Calculated properties

formula	symmetry	case	functional	remark	result
TaRuAu	I4mm	(110) surface, 9.3 Å film	PBEsol	-	theoretical band gap 0.00 eV
SrV2O6(0 1 0) surface	C2/m	film 3.6 angstroms in thickness	r2SCAN	-	theoretical direct band gap 2.803 eV
CdZn7S6Se2	P3m1	neutral S-on-Se antisite (site 2 of 2), 48-atom cell	r2SCAN	-	avg. 1NN radial relaxation around the defect (+ outward, − inward) -0.088 Å; largest host-atom relaxation distance 0.092 Å
MgGaNO	Pca21	(100) surface, 14.0 Å film	PBEsol	-	valence band maximum below the vacuum level 5.08 eV
TaMo7(10-10) surface	R-3m	film 6.4 angstroms in thickness	HSE06	-	theoretical band gap 0.00 eV
RhCu3Al6(11-20) surface	P3m1	film 8.3 angstroms in thickness	SG4	doubtful: it includes the strain energy of another functional's geometry	surface energy per unit area 1.52 J m-2
NbWSi2C4(11-20) surface	P3m1	film 7.8 angstroms in thickness	r2SCAN	-	density of states within about 0.2 eV of the Fermi energy 0.225 states/eV per atom
HfWO4(1 0 0) surface	P4/nmm	film 5.3 angstroms in thickness	r2SCAN	doubtful: the cells may differ in a second way, such as a distortion that only some of them made, so their differences needn't come from the stated change	surface energy per unit area 1.86 J m-2
Pt6Ni5P	Immm	-	r2SCAN	-	unit-cell parameter a 3.943 Å; b-axis lattice constant 6.991 Å; c lattice constant 11.49 Å
Pd6ZnBi	P4/mmm	Sb-on-Bi substitution (Sb(Bi)), 1/4 substitution	MACE-MPA-0 (machine-learned potential)	-	substitution energy -0.57 eV
TiV2	-	(10-10)-cut slab, ca. 13 Å thick, outermost vanadium exchanged for zinc	HSE06	-	density of states within about 0.2 eV of the Fermi energy 0.896 states/eV per atom
Sb4Se3Te3	Immm	(100) surface, 8.5 Å film	HSE06	doubtful	vacuum work function 4.68 eV
Cs2CaI4(1 0 0) surface	I4/mmm	film 15.1 angstroms in thickness	HSE06	-	theoretical band gap 4.51 eV
ZrPd14In	P4/mmm	neutral missing Pd atom (v(Pd)) (site 1 of 5), 32-atom supercell, elemental reference states	r²SCAN+D3(BJ)-ATM	-	formation energy 1.64 eV
NbIr	P4/mmm	(101) surface, 11.4 Å film	HISS	doubtful: the cells may differ in a second way, such as a distortion that only some of them made, so their differences needn't come from the stated change	vacuum work function 4.42 eV
V4InC2As	P-6m2	-	PBEsol	-	density of states within about 0.2 eV of the Fermi energy 0.619 states/eV per atom; Hill shear modulus 119.5 GPa; aggregate Young's modulus Y (VRH) 296.2 GPa; elastic stiffness constant C11 331.4 GPa; elastic stiffness constant C12 98.99 GPa; elastic stiffness constant C13 131.1 GPa